zinc-blende CdS / PBE+D3 / computed band gap 1.08 eV; vs experiment: band gap 2.4 eV (sphalerite)
ordered Si<sub>0.5</sub>Ge<sub>0.375</sub>Sn<sub>0.125</sub> in P3m1, neutral Ge-site vacancy (site 2 of 3), relative to the pure elements, supercell of 32 atoms / AM05 (remark: doubtful: it includes the strain energy of another functional's geometry) / formation energy 2.54 eV
ordered Hf<sub>0.25</sub>Zr<sub>0.75</sub>O<sub>2</sub> in I-42m, neutral native Zr interstitial, simulation box of 24 atoms / PBEsol / largest shift of a host atom 0.261 Å
Se<sub>4</sub>TaW in P-6m2, Nb incorporated on the W sublattice, 1 of 4 replaced / PET-OMat-S (machine-learned potential) (remark: doubtful: it includes the strain energy of another functional's geometry) / substitution energy -1.22 eV
ordered In<sub>0.5</sub>Ga<sub>0.5</sub>Se in P-3m1, 2D form, layer count 1 / PBE+D3(BJ) / computed band gap 1.60 eV
4H-SZn, (11-20) slab, film thickness 3.8 Å / HSE06@PBE / computed band gap 4.19 eV; vs experiment: bulk SZn (4H, P63mc): band gap 3.85 eV
AlCoMnSi in F-43m, (110) slab, film thickness 7.9 Å / PBE (remark: doubtful: it includes the strain energy of another functional's geometry) / surface energy 1.98 J/m2
ordered Zr<sub>0.5</sub>Ti<sub>0.5</sub>O<sub>2</sub> in C2/m, vanadium incorporated on the Ti sublattice, 1 of 6 replaced / PBEsol / net spin moment of the cell 1 μB / largest spin moment on one atom 0.653 μB
B1 AlN, (001) slab, film thickness 22.2 Å / PBE (remark: doubtful: it includes the strain energy of another functional's geometry) / surface energy 1.25 J/m2
CdO, (110)-oriented film, with a thickness of about 9 Å / HSE06@PBE / computed band gap 1.39 eV
Al<sub>6</sub>AsN<sub>3</sub>P<sub>2</sub> in P31m / PBEsol / density 3.079 g/cm³ / mean distance to the nearest neighbour 2.037 Å / lattice constant a 6.035 Å / lattice constant c 5.827 Å / mean distance from P to its 4 nearest neighbours 2.282 Å / mean distance from As to its 4 nearest neighbours 2.356 Å
S<sub>7</sub>SeV<sub>2</sub>W<sub>2</sub> in Pm / optB88-vdW (remark: doubtful) / density of states within about 0.4 eV of the Fermi level 0.477 states/eV per atom
alpha-BiLi / optB86b-vdW / density of states within about 0.2 eV of the Fermi level 0.330 states/eV per atom / mean Fermi velocity 13.04 10⁵ m/s
CHf<sub>2</sub>N in Pmmn, (010) slab, film thickness 9.2 Å / PBEsol / work function 2.87 eV
OSSn in P2<sub>1</sub>3, (001) slab, film thickness 8.6 Å / HSEsol / computed smallest direct gap 1.582 eV
CoO<sub>6</sub>Pt<sub>3</sub> in Cmmm, neutral O-site vacancy (4-fold site), simulation box of 30 atoms / PBEsol (remark: not the ground state) / mean outward shift of the defect site's first shell of neighbours -0.029 Å / largest shift of a host atom 0.205 Å